Computed values

1. Co4SnGe (space group P-6m2): MACE-MPA-0 (machine-learned potential) volume 12.7 Å³ per atom
2. orthorhombic GaAl2AsSb2 (space group Imm2, No. 44), at 6 GPa: DFT-r2SCAN volume 24.9 Å³ per atom